Calculated properties

carbon in Fd3̄m, C knock-on, bonded to 4 C, 184-atom cell at 0 K, kicked along [-0.04 -0.73 1], 35° from pointing at a bonded neighbour, on a line that passes 0.4 Å from the C atom 2.5 Å ahead | r2SCAN molecular dynamics | largest single-atom E_kin excluding the struck atom, following a recoil of 35.7 eV 4.8 eV | largest single-atom E_kin excluding the struck atom, following a recoil of 42.8 eV 5.6 eV | largest single-atom E_kin excluding the struck atom, following a recoil of 51.4 eV 9.6 eV | largest single-atom E_kin excluding the struck atom, following a recoil of 56.3 eV 11.7 eV | largest single-atom E_kin excluding the struck atom, following a recoil of 61.6 eV 14.3 eV